{"formula": "(131) Mo2N3 surface", "sg": "#63", "xc": "PBEsol", "work function [eV]": 4.99}
{"formula": "Sc2Rh3Al9", "sg": "C2/c", "case": "(010) surface", "xc": "r2SCAN", "work function [eV]": 3.61}
{"formula": "(010) CsC9 surface", "sg": "#12", "xc": "r2SCAN", "work function [eV]": 1.97}
{"formula": "(210) MgAlGe surface", "sg": "#62", "xc": "r2SCAN", "work function [eV]": 4.19}
{"formula": "Ba3SrGe2", "sg": "P-62m", "case": "(10-10) surface", "xc": "r2SCAN", "work function [eV]": 1.82}
{"formula": "(0001) CsLaAu2Bi2 surface", "sg": "#194", "xc": "r2SCAN", "work function [eV]": 1.11}
{"formula": "(010) CsPt2Ge2 surface", "sg": "#69", "xc": "r2SCAN", "work function [eV]": 0.91}
{"formula": "Fe9Ga", "sg": "P4/m", "case": "(211) surface", "xc": "r2SCAN", "work function [eV]": 4.02}
{"formula": "(111) Y3Bi2O surface", "sg": "#129", "xc": "r2SCAN", "work function [eV]": 3.41}
{"formula": "(110) Np4Zr5C5N4 surface", "sg": "#139", "xc": "r2SCAN", "work function [eV]": 2.29}
{"formula": "(0001) KHf2N3 surface", "sg": "#164", "xc": "r2SCAN", "work function [eV]": 1.69}
{"formula": "(100) IrOs2O6 surface", "sg": "#60", "xc": "r2SCAN", "work function [eV]": 5.38}
{"formula": "(210) RhPdP surface", "sg": "#62", "xc": "r2SCAN", "work function [eV]": 5.01}
{"formula": "Nb6O", "sg": "Fddd", "case": "(011) surface", "xc": "r2SCAN", "work function [eV]": 3.54}
{"formula": "(010) Sc5Pt2In4 surface", "sg": "#55", "xc": "r2SCAN", "work function [eV]": 3.82}
{"formula": "(100) Sr3Ca3RhPd2 surface", "sg": "#62", "xc": "r2SCAN", "work function [eV]": 2.53}